formula, symmetry, system, functional, remark, result
HfZrCN, P2/m, "P2/m-type order, 67% pairs of dissimilar atoms", TPSS, doubtful: it includes the strain energy of another functional's geometry, relative energy taking the P2/m atomic ordering with 25% unlike-species pairs as zero 4.313 meV/atom
Sc2InN3, P-3m1, -, SevenNet-l3i5 (machine-learned potential), -, bulk modulus K 180 GPa
Au2Cl3, R-3c, -, SevenNet-l3i5 (machine-learned potential), -, volume 23 Å^3/atom
Ba2HfZrO6, P4/mmm, +2.25% uniaxial strain along [001], DFT-PBEsol, -, volume 15 Å^3/atom
BaHfPBi, R3m, -, DFT-PBE, -, volume 29 Å^3/atom
vacancy-ordered double perovskite Cs2PtCl6, Fm-3m, -, WC, -, electron band mass 0.86 m_e
RbLiClBr, R3m, -, SevenNet-l3i5+D3(BJ) (machine-learned potential), -, formation energy per atom -1.9 eV/atom
NaRhGe3, I4mm, -, LAK, -, D(E) averaged from about 0.2 eV below to about 0.2 eV above E_F 0.416 states/eV per atom